LAK on r2SCAN geometries predicts that an H atom (of a hydroxyl; nearest O at 1.016 and 1.54 Å; its O has Ga at 1.91 Å (which has 4 O), Ga at 1.95 Å (5 O)) at interstitial H (charge +1; as a hydroxyl; nearest metals Ga at 2.3 Å, Ga at 2.5 Å, In at 2.7 Å, In at 3.1 Å and In at 3.3 Å) in amorphous indium-gallium oxide (2:1 In:Ga) (remark: such values missed their lab check, which had only other elements; a learned potential made the glass; includes a lasting rearrangement of the glass) has a C_Q(²H) of 0.152 MHz and a quadrupole asymmetry parameter η of 0.17.

LDA predicts that BiAlO3 (perovskite) (R3c, stress-free, axes apc ≤ bpc ≤ cpc) (remark: not checked against measurements) has an avg. Al polar shift ∥ a of 0.077 Å, an average polar displacement of Al along b of 0.077 Å and an average Al polar off-centering along c of 0.077 Å.

RPBE predicts that a single Ru adatom on one pseudomorphic layer of Ti grown on Ta(110) (remark: the same calculation in r2SCAN+rVV10 missed its lab check on metal adatoms; the added element's arrangement is assumed) has an adatom binding energy relative to the free atom (negative = bound) of -6.106 eV.

LAK on r2SCAN geometries gives an O atom (bonded to 2 In, 1 Ga and 1 Zn; 3.03 Å from the defect) at an O vacancy holding two H (charge 0; as two H on metals; the missing O was bonded to 1 In and 2 Ga; nearest metals Ga at 2.0 Å, Ga at 2.0 Å, In at 2.4 Å, Zn at 2.9 Å and Zn at 3.0 Å) in glassy InGaZnO4 (remark: such values missed their lab check; a learned potential made the glass) a C_Q (e²qQ/h) of ¹⁷O of 4.34 MHz.

r²SCAN predicts that defect complex of an oxygen vacancy and an added hydrogen atom near the a-Al2O3/a-InGa3Zn2O8 heterointerface (a-Al2O3 side of interface 1, d = 2.0 Å) (remark: one site in one model; one charge is only metastable; the passivant doesn't stay bonded at the defect; includes a wider rearrangement of the stack; an unsure charge correction; the same calculation in HSE06 missed its lab check) has a (+3/+1) charge transition level above the a-InGa3Zn2O8 VBM of 2.42 eV.

r²SCAN gives nitrogen in an interstitial position in Si (total magnetic moment 1 μB for q = 0 and 0 μB for q = -1, metastable configuration at q = 0) (remark: such energies were too low in their lab check) a vertical transition energy for radiative electron capture, initial charge state 0 of 0.51 eV, a vertical photoionisation energy for electron release from charge state -1 of 0.71 eV, a vertical optical emission energy, defect to valence band, charge -1 before capture of 0.06 eV and a vertical hole photoionization energy of the defect in charge state 0 of 0.26 eV.

rev-vdW-DF2 predicts that *CoCl2 + *SiI3 → *CoCl + *SiClI3 on Si-terminated CoSi2(111) (remark: this method puts whole depositions too far uphill) has a reaction energy with each species adsorbed separately of 0.96 eV.

r2SCAN+rVV10 gives Hf(NEt2)4 adsorbed on bare W(110) (not dissociated, surface concentration 0.67E14 cm-2) a minimum N-W distance between adsorbate N and surface W of 2.28 Å, a minimum H-W distance between adsorbate H and surface W of 2.09 Å, a maximum change in Hf–N bond length upon adsorption of 0.152 Å, a maximum change in C–H bond length upon adsorption of 0.043 Å and a maximum change in C–N bond length upon adsorption of 0.043 Å.